formula & case & functional & remark & ΔE_des of the gaseous product [eV] \\
\hline
α-cristobalite SiO2(101) with 4.9 single silanols per nm² & reaction O-Hf(NEtMe)3* + N2H4 → O-Hf(NEtMe)2(NHNH2)* + HNEtMe (co-reactant's ligand exchange; following O-H* + Hf(NEtMe)4 → O-Hf(NEtMe)3* + HNEtMe; the grafted Hf is bonded to one O and one OH of the surface), 1.63 nm² cell & ωB97M-V//r2SCAN+rVV10 & not checked against measurements; includes a rearrangement after desorption; other bonds change too & -0.05 \\